r²SCAN+rVV10 predicts that MgCdSe2 [Cm] (temp. 300 K) has a phonon frequency at which cumulative κ_lat reaches 50% of the total of 29 cm⁻¹ and a phonon frequency at which cumulative κ_lat reaches 90% of the total of 81 cm⁻¹.
DFT (r2SCAN) predicts that CuGaSiSe4 [I-4] (temp. 600 K) has a phonon frequency at which cumulative κ_lat reaches 50% of the total of 37 cm⁻¹ and a phonon frequency at which cumulative κ_lat reaches 90% of the total of 59 cm⁻¹.
r²SCAN+rVV10 predicts that Sr2TeI2 [P-3m1] (temp. 300 K) has a phonon frequency at which cumulative κ_lat reaches 50% of the total of 33 cm⁻¹ and a phonon frequency at which cumulative κ_lat reaches 90% of the total of 65 cm⁻¹.
r²SCAN+U predicts that SrV3O7 [Pnma] (at 300 K) has a phonon frequency at which cumulative κ_lat reaches 50% of the total of 70 cm⁻¹ and a phonon frequency at which cumulative κ_lat reaches 90% of the total of 490 cm⁻¹.
DFT (r2SCAN) predicts that Ni3C [R-3c] (at 600 K) has a phonon frequency at which cumulative κ_lat reaches 50% of the total of 97 cm⁻¹ and a phonon frequency at which cumulative κ_lat reaches 90% of the total of 284 cm⁻¹.
r²SCAN+U predicts that Zn3Mn9O16 [P-4m2] (temp. 300 K) has a phonon frequency at which cumulative κ_lat reaches 50% of the total of 72 cm⁻¹ and a phonon frequency at which cumulative κ_lat reaches 90% of the total of 230 cm⁻¹.
r²SCAN+rVV10 gives Ga2AlSb3 [I-4m2] (temp. 600 K) a phonon frequency at which cumulative κ_lat reaches 50% of the total of 35 cm⁻¹ and a phonon frequency at which cumulative κ_lat reaches 90% of the total of 76 cm⁻¹.
r²SCAN+rVV10 predicts that Ba2VSe4 [P2_1/m] (temp. 600 K) has a phonon frequency at which cumulative κ_lat reaches 50% of the total of 32 cm⁻¹ and a phonon frequency at which cumulative κ_lat reaches 90% of the total of 138 cm⁻¹.
DFT (r2SCAN) predicts that Sm3MnAlS7 [P63] (at 300 K) has a phonon frequency at which cumulative κ_lat reaches 50% of the total of 36 cm⁻¹ and a phonon frequency at which cumulative κ_lat reaches 90% of the total of 74 cm⁻¹.
r²SCAN+U gives Ca2NiWO6 [P21/c] (at 600 K) a phonon frequency at which cumulative κ_lat reaches 50% of the total of 72 cm⁻¹ and a phonon frequency at which cumulative κ_lat reaches 90% of the total of 229 cm⁻¹.
r²SCAN+rVV10 predicts that In2Se5 [I4/m] (temp. 600 K) has a phonon frequency at which cumulative κ_lat reaches 50% of the total of 32 cm⁻¹ and a phonon frequency at which cumulative κ_lat reaches 90% of the total of 80 cm⁻¹.
DFT (r2SCAN) gives Ba3SrMg4F16 [Cm] (temp. 300 K) a phonon frequency at which cumulative κ_lat reaches 50% of the total of 40 cm⁻¹ and a phonon frequency at which cumulative κ_lat reaches 90% of the total of 298 cm⁻¹.
r²SCAN+U gives MgMo2O5 [Cmcm] (temp. 600 K) a phonon frequency at which cumulative κ_lat reaches 50% of the total of 73 cm⁻¹ and a phonon frequency at which cumulative κ_lat reaches 90% of the total of 452 cm⁻¹.
DFT (r2SCAN) predicts that β-Ga2Se3 [Cc] (temp. 300 K) has a phonon frequency at which cumulative κ_lat reaches 50% of the total of 37 cm⁻¹ and a phonon frequency at which cumulative κ_lat reaches 90% of the total of 82 cm⁻¹.
DFT (r2SCAN) gives 3C-SiC [F-43m] (temp. 300 K) a phonon frequency at which cumulative κ_lat reaches 50% of the total of 196 cm⁻¹ and a phonon frequency at which cumulative κ_lat reaches 90% of the total of 370 cm⁻¹.
DFT (r2SCAN) predicts that CaAsP [C2] (at 600 K) has a phonon frequency at which cumulative κ_lat reaches 50% of the total of 60 cm⁻¹ and a phonon frequency at which cumulative κ_lat reaches 90% of the total of 125 cm⁻¹.
DFT (r2SCAN) predicts that beta-PbO2 [P4_2/mnm] (temp. 300 K) has a phonon frequency at which cumulative κ_lat reaches 50% of the total of 68 cm⁻¹ and a phonon frequency at which cumulative κ_lat reaches 90% of the total of 178 cm⁻¹.
DFT (r2SCAN) predicts that BaZn2(BO3)2 [P2_12_12_1] (temp. 300 K) has a phonon frequency at which cumulative κ_lat reaches 50% of the total of 36 cm⁻¹ and a phonon frequency at which cumulative κ_lat reaches 90% of the total of 130 cm⁻¹.
DFT (r2SCAN) predicts that SrAu2O4 [I41/a] (at 300 K) has a phonon frequency at which cumulative κ_lat reaches 50% of the total of 55 cm⁻¹ and a phonon frequency at which cumulative κ_lat reaches 90% of the total of 114 cm⁻¹.
DFT (r2SCAN) predicts that CrB-type NiB (temp. 300 K) has a phonon frequency at which cumulative κ_lat reaches 50% of the total of 123 cm⁻¹ and a phonon frequency at which cumulative κ_lat reaches 90% of the total of 208 cm⁻¹.
DFT (r2SCAN) predicts that RbEuO2 [R-3m] (temp. 600 K) has a phonon frequency at which cumulative κ_lat reaches 50% of the total of 76 cm⁻¹ and a phonon frequency at which cumulative κ_lat reaches 90% of the total of 156 cm⁻¹.
DFT (r2SCAN) predicts that Ca3LaP3 [P2_13] (temp. 300 K) has a phonon frequency at which cumulative κ_lat reaches 50% of the total of 53 cm⁻¹ and a phonon frequency at which cumulative κ_lat reaches 90% of the total of 187 cm⁻¹.
DFT (r2SCAN) gives Sc2Se2S [Immm] (temp. 300 K) a phonon frequency at which cumulative κ_lat reaches 50% of the total of 64 cm⁻¹ and a phonon frequency at which cumulative κ_lat reaches 90% of the total of 166 cm⁻¹.
DFT (r2SCAN) predicts that CaBe2P2 [P-3m1] (temp. 300 K) has a phonon frequency at which cumulative κ_lat reaches 50% of the total of 145 cm⁻¹ and a phonon frequency at which cumulative κ_lat reaches 90% of the total of 263 cm⁻¹.